First-principles data

Task: estimate the r2SCAN meta-GGA result for SrPtZn₄ in P6̄m2.
Answer: plasma frequency ωp 5.58 eV, root mean square (RMS) electron velocity on the Fermi surface 6.58 ×10⁵ m/s, ρ0λ product 11.7 ×10⁻¹⁶ Ω m², lowest free-carrier plasma energy 4.75 eV, maximum plasma frequency 6.96 eV and ρ0λ along the best axis 7.95 ×10⁻¹⁶ Ω m²